With r²SCAN+rVV10, we obtain for Cs3TlCe2S6 (C2/m) a computed band gap of 0.6 eV.